Computed values

H-transfer step from adsorbed CH₂C(CH₂)NH₂ to the Cu(111) surface, CH₂C(CH₂)NH₂* → CH₂C(CH₂)NH* + H*
functional: optB88-vdW//rev-vdW-DF2
remark: not checked against measurements
reaction energy (each species adsorbed separately): 0.66 eV